Calculated properties

DFT-PBEsol gives the (100) surface of AgCl (space group P42/mnm) (14.1 Å film) a specific surface energy of 0.01 J/m².
r2SCAN+D4 gives a neutral Se vacancy in LiAgAl2Se4 (space group I-4) (32-atom cell, from the pure elements) a formation energy E_f of 3.57 eV.
DFT (r2SCAN) predicts that Fr2HCl (11-20) (space group R-3m) (14.2 Å film) has an ionization potential (IP) of 3.55 eV.
DFT (r2SCAN) gives Y substituting for Zr in ZrB2 (space group P-3m1) (1 in 18) an electronic density of states near the Fermi level (within about 0.4 eV) of 0.076 states/eV per atom.
SevenNet-l3i5 (machine-learned potential) gives a neutral vacant magnesium site (site 3 of 5) in Mg15Mn (space group P-6m2) (48-atom cell, Mg-rich) a formation energy E_f of 0.72 eV.
DFT-PBEsol predicts that a substitutional antimony impurity at the tin site (site 1 of 2) in Sn2Ge9Si (space group P3m1) (1 in 8) (remark: doubtful) has a substitutional energy of 0.35 eV.
DFT (r2SCAN) gives CaIrPtSi2 (space group Cmme) an electronic density of states near the Fermi level (within about 0.4 eV) of 0.344 states/eV per atom.
DFT (LDA) gives YHBrI (space group P6_3mc) a mean clamped-ion dielectric constant of 5.032, a direction-averaged n(0) of 2.243 and a Δn (ne − no) of -0.345.